Co2Ag3Ru3 (space group Amm2, #38); HSE03; N(E) within ~0.2 eV of EF 0.455 states/eV per atom; near-EF spin polarization -21.59 %; maximum site-projected spin moment 2.184 μ_B
Cd4OS3 (space group Pmn21, #31), under uniaxial strain of +3% in the [100] direction; LC-ωPBE; computed E_gap 6.8 eV
Ti4CuRh (space group P4/mmm, #123); DFT-r2SCAN; N(E) within ~0.2 eV of EF 0.532 states/eV per atom
Pb2CaNBi (space group P4/mmm, #123); PET-OMat-S (machine-learned potential); B0 52 GPa
TiCoIrPt (space group P4222, #93); N12 (remark: doubtful: it includes the strain energy of another functional's geometry); formation energy from the elements -0.3 eV atom⁻¹
C4H12Br4FeP (space group F-43m, #216), P = 1 GPa; r²SCAN+D3(BJ); hole effective mass mh* harmonically averaged over directions 0.991 m0; maximum site-projected spin moment 3.844 μ_B
SrCa5Pt3Li3 (space group Cm, #8); DFT-r2SCAN (remark: doubtful: the average over energy may be far from the value at the Fermi level itself, and can even change the other way); N(E) within ~0.4 eV of EF 0.516 states/eV per atom
Be8CoIrAl2 (space group P-4m2, #115), P = 6 GPa; mBJ; hole effective mass mh* harmonically averaged over directions 0.300 m0; median of the energy distribution of optical transitions 2.883 eV
MoFe3Te4 (space group P-43m); MACE-MPA-0 (machine-learned potential); formation energy from the elements 0.1 eV atom⁻¹
CdSnN2 (space group I-42d, #122); vdW-DF-C09; volume 16 Å³ per atom
α-WB (space group I41/amd), +3% uniaxial strain along [100]; DFT-PBEsol; computed E_gap 0.0 eV [experiment: unstrained WB (I41/amd): band gap = 0 eV (a metal, no gap)]
Pb4H8N2S2 (space group C2/c); evGW0@PBEsol; computed E_gap 2.6 eV